According to r²SCAN, BaCa2S3 (P-3m1) (on the lattice of BaSr2S3) has a mean nearest-neighbour distance of 3.053 Å and a mean bond length between the Ca site and its 6 nearest neighbours of 3.019 Å.